First-principles data

La2Zn3Al6 [P-62m], (10-10) surface, 13.4 Å film; HSE06; density of states within about 0.2 eV of the Fermi level: 0.410 states/eV per atom
ScSeS [P21], (100) surface, 11.0 Å film; WC (remark: doubtful: the cell's symmetry or starting geometry may have kept it from a lower structure); density of states within about 0.2 eV of the Fermi level: 0.078 states/eV per atom